DFT results

With r2SCAN+rVV10, we obtain for a gain peak (mostly the O-H stretch of OH bonded to Hf) in the infrared difference spectrum (after less before, reacting groups only, field normal to the surface, 20 cm-1 line width) of the step O-HfI3* + H2O → O-HfI2(OH)* + HI (earlier: HfI4 binds at O-H and loses I as HI) on α-cristobalite SiO2(101) surface with 4.9 single silanol groups per nm² (1.6 nm² cell) (remark: not checked against measurements; the product may have lower forms) a per-cell gain in infrared absorption intensity, given as that of one equally tall line of 19 km/mol.
Calculations on a gain peak (mostly the umbrella of CH3 bonded to Ge) in the infrared difference spectrum (after less before, reacting groups only, field normal to the surface, 20 cm-1 line width) of the step SiH3CH3(g) → SiH3* + CH3* (at the two atoms of one dimer (bare Ge and bare Ge)) on (2×1) Si(001) with H termination everywhere else (2.4 nm² cell) with r2SCAN+rVV10 (remark: not checked against measurements; the product may have lower forms) yield a per-cell gain in infrared absorption intensity, given as that of one equally tall line of 2.3 km/mol.